r2SCAN meta-GGA gives fcc Ir, Σ5 (210)[001] symmetric tilt GB (boundary-normal tension at 0 K under lateral constraint, 30-site bicrystal (narrowest 3.9 Å across), GB-to-GB distance 13 Å, 450 eV cutoff energy, strain relative to the clean cell's length) a length of the Ir–Ir bond that lengthens most under the load, at 0% strain of 2.41 Å.